With PBE0-D3(BJ)//ωB97X-D3(BJ), we obtain for the gas-phase dissociative electron attachment e⁻ + HfI2 → HfI⁻ + I (remark: not checked against measurements; includes a large, rough spin-orbit shift) a thermochemical threshold energy at 0 K of 2.94 eV.
With rev-vdW-DF2 with HSE06 band edges, we obtain for Hf on C's site in 3C-SiC (F-43m) (with the pure elements as reservoirs) (remark: not converged with the cell's size; not checked against measurements) a formation energy with Fermi level in mid gap of 7.95 eV and a most stable charge with Fermi level in mid gap of 2 e.
With r2SCAN+rVV10, we obtain for bis(cyclopentadienyl)ruthenium adsorbed on native oxide of Co metal (wurtzite CoO(0001) model, 5.7 bridging OH groups per nm²) (1.40 nm² cell) (remark: not checked against measurements) a molecular adsorption energy (negative if bound) of -0.76 eV.
With harmonic transition-state theory on r2SCAN+rVV10//rev-vdW-DF2, we obtain for the bond-breaking step ZnCl₂* → ZnCl* + Cl* on zinc-precovered rhodium (111), 11.9 Zn nm⁻² (1.01 nm² cell) (remark: the same calculation in rev-vdW-DF2 missed its lab check on clean surfaces' barriers; the surface itself rearranges; the slab's lower magnetic state isn't used) a log10 of the reaction probability per collision from the gas (300 °C) of 0.0.
Calculations on polar orthorhombic (Pca21) ZrO2 with In on 12.5% of the cation sites and Nb on 12.5% of the cation sites (stress-free, one quasi-random Zr24In4Nb4O64 cell, lowest unconstrained path found for polarization reversal in 32 formula units) with r2SCAN+rVV10 (remark: not checked against measurements) yield a switching barrier of 26.6 meV per formula unit.
With rev-vdW-DF2, we obtain for the decomposition of adsorbed IrCl(CO)₂ to adsorbed IrCl(CO) and CO over the iridium (111) surface with 3.9 preadsorbed CO per square nanometer (1.03 nm² cell) (remark: this method puts whole depositions too far uphill) a reaction energy (each species adsorbed separately) of -0.12 eV.
Calculations on loss of one H atom from adsorbed CHOH to the surface, forming HCO* and H*, on Si-terminated WSi₂(112) in the tetragonal phase with harmonic transition-state theory on RPBE//rev-vdW-DF2 yield a log10 of the backward rate constant in s⁻¹ (300 °C, per site at unit coverages) of 3.1.
Calculations on the reaction Ru(dmbd)(CO)3* → Ru(CO)3* + dmbd* on Ru(0001) (dmbd: 2,3-dimethylbutadiene) with harmonic transition-state theory on r2SCAN+rVV10//rev-vdW-DF2 (remark: the same calculation in rev-vdW-DF2 missed its lab check on barriers; the path may rise further; only an estimate, as no saddle converged) yield a log10 of the backward rate constant in s⁻¹ (300 °C, per site at unit coverages) of -4.5 and a log10 of the reaction probability per collision from the gas (300 °C) of 0.0.